First-principles data

PbSe, nanosheet / HSE06 (remark: doubtful) / ionization energy 6.93 eV
O2PbZn [P4mm, no. 99], nanosheet, 1-layer slab / r2SCAN+rVV10 (remark: doubtful) / ionization energy 4.26 eV
Bi2Sb2TeSe5, sheet / PBE+D3(BJ) (remark: doubtful) / ionization energy 5.82 eV
NaSi2 [P4132], (001) surface, 6.4 Å film / rSCAN / ionization energy 4.30 eV
GeHfTe4(110) surface [Cmc2_1, no. 36], 11.5 Å thin film / PBE0@PBE / ionization energy 5.44 eV
lonsdaleite Si(10-10) surface, slab thickness 13.3 Å, H-passivated / PBEsol / ionization energy 4.46 eV
GeO4Zr(100) surface [I-4m2, no. 119], 5.7 Å thin film / PBEsol / ionization energy 6.40 eV
Mo2S7SeW2 [Pm, no. 6], nanosheet, 2-layer slab / PBE0@PBE (remark: doubtful) / ionization energy 5.59 eV